Simulation summary

With DFT-r2SCAN, we obtain for AlRuMnV in #99 an average V Bader charge of 0.86 e, an average Mn Bader charge of -0.37 e, an average Ru Bader charge of -1.96 e and an average Al Bader charge of 1.46 e.

Calculations on CoIn2IO8 in Cmmm with DFT-r2SCAN yield an average Co Bader charge of 1.71 e, an average In Bader charge of 2.05 e, an average I Bader charge of 3.66 e and an average O Bader charge of -1.18 e.

With DFT-r2SCAN, we obtain for In2Ca3P4 in #15 an average Ca Bader charge of 1.47 e, an average In Bader charge of 0.85 e and an average P Bader charge of -1.52 e.

With r²SCAN+rVV10, we obtain for the 121Sb Mössbauer spectrum of Cs2USb2S6 in C2/m an isomeric shift of Sb referred to InSb of -2.83 mm/s, an e²qQ for Sb of 13.47 mm/s, a zz component of the Sb electric-field-gradient tensor in its principal axis system of -30.7 ×10²¹ V/m² and a (Vxx − Vyy)/Vzz at the Sb site of 0.50.